[r2SCAN] ZrPb2CGe2 in I-4m2: electronic DOS in a window of about ±0.2 eV centered on the Fermi energy = 0.345 states/eV per atom
[r2SCAN] Hf3Ru2Cu in #123 (remark: doubtful): room-temperature resistivity = 28 uOhm cm
[WC] Cu2O in Pn-3m: calculated smallest direct gap = 0.527 eV; vs experiment: band gap = 2.0 eV (bulk)
[PET-OMat-S (machine-learned potential)] ordered Ga0.25Al0.75N in #115, +2% equibiaxial strain in (100), other strain components zero: total energy per atom referenced to zero strain = 12.31 meV/atom, half-trace of the in-plane stress tensor (compression negative) = 8.616 GPa
[PBEsol] Rb3LaI6 in C2/m (remark: without LO-TO splitting): highest-frequency Γ mode without LO–TO splitting = 138 cm^-1
[HSE06] HfTi2N2 in #71: ΔHf = -1.6 eV per atom
[HSE06] HgAg2I4 in I-42m: ΔHf = -0.5 eV per atom
[PBEsol+D3(BJ)] ordered Cd0.2Zn0.8S0.6Se0.4 in #160: hole eff. mass (directional harmonic avg.) = 0.340 m₀
[HSE06] ZrRuCuZn in #47: electronic DOS in a window of about ±0.2 eV centered on the Fermi energy = 0.564 states/eV per atom, mean carrier speed at the Fermi energy = 4.287 10⁵ m/s
[PBEsol] KRuO3 in #11: electronic DOS in a window of about ±0.2 eV centered on the Fermi energy = 0.593 states/eV per atom, spin polarization near EF = 4.51 %, maximum atom-resolved spin moment = 0.266 Bohr magnetons
[SevenNet-0 (machine-learned potential)] Ba4Au4BiSb3 in #215: lowest ω_opt(Γ) (< 0 if imaginary) = -35.11 cm^-1
[r2SCAN] In2SnBi2 in #12: distance from tin to the closest atom in its first coordination shell = 3.098 Å, longest Sn bond length in the first coordination shell = 3.843 Å
[SCAN+rVV10] Lu2Ge2O7 in C2/m (remark: doubtful): hole eff. mass (directional harmonic avg.) = 2.593 m₀
[r2SCAN] LaMg2Zn2 in #139: ΔHf = -0.3 eV per atom
[OFR2] SrMg3Pd2 in #191: mean atomic volume = 21 Å³ per atom
[Stillinger-Weber (force field)] CdHgZnSe3 in #44: incompressibility = 57 GPa